First-principles data

DFT (PBEsol) predicts that CoAg3C6P6 (space group P-31m, no. 162) (remark: doubtful: the cell is unstable against strain in DFT) has an elastic stiffness c11 of -27.38 GPa, an elastic stiffness c12 of 60.35 GPa, an elastic stiffness c13 of 22.14 GPa, an elastic stiffness c33 of 53.17 GPa and an elastic stiffness c44 of -33.30 GPa.

optPBE-vdW gives CsKNb2O6 (space group R3m, no. 160) (remark: doubtful: the cell is unstable against strain in DFT) an elastic stiffness c11 of 163.2 GPa, an elastic stiffness c12 of 50.93 GPa, an elastic stiffness c13 of 19.67 GPa, an elastic stiffness c33 of 166.0 GPa and an elastic stiffness c44 of 15.30 GPa.

DFT (PBEsol) predicts that Rb2NbF4 (space group I4/mmm, no. 139) (remark: doubtful: the cell is unstable against strain in DFT) has an elastic stiffness c11 of 107.8 GPa, an elastic stiffness c12 of 30.49 GPa, an elastic stiffness c13 of 22.89 GPa, an elastic stiffness c33 of 64.70 GPa and an elastic stiffness c44 of -59.61 GPa.

SevenNet-l3i5 (machine-learned potential) predicts that Mo4ZrN4 (space group I4/m) has an elastic stiffness c11 of 281.0 GPa, an elastic stiffness c12 of 216.6 GPa, an elastic stiffness c13 of 178.0 GPa, an elastic stiffness c33 of 580.4 GPa and an elastic stiffness c44 of -163.0 GPa.

LC-ωPBE gives LiPbIrH6 (space group F-43m, no. 216) (remark: doubtful: the cell is unstable against strain in DFT) an elastic stiffness c11 of 83.61 GPa, an elastic stiffness c12 of 31.95 GPa and an elastic stiffness c44 of -18.30 GPa.

DFT (PBEsol) gives Ti3Rh (space group Pm-3m, no. 221) (remark: doubtful: the cell is unstable against strain in DFT) an elastic stiffness c11 of 118.4 GPa, an elastic stiffness c12 of 174.9 GPa and an elastic stiffness c44 of -23.53 GPa.

DFT (PBEsol) gives In4AlN4Sb (space group R3m, no. 160) (remark: doubtful: the cell is unstable against strain in DFT) an elastic stiffness c11 of 154.0 GPa, an elastic stiffness c12 of 84.40 GPa, an elastic stiffness c13 of 30.42 GPa, an elastic stiffness c33 of 83.12 GPa and an elastic stiffness c44 of -58.41 GPa.

SevenNet-l3i5 (machine-learned potential) gives Tl2NbIO6 (space group R3m, no. 160) an elastic stiffness c11 of 73.95 GPa, an elastic stiffness c12 of 32.43 GPa, an elastic stiffness c13 of 14.36 GPa, an elastic stiffness c33 of 70.94 GPa, an elastic stiffness c44 of 9.44 GPa and a maximum phonon frequency at Γ (simulation cell) of 838.1 1/cm.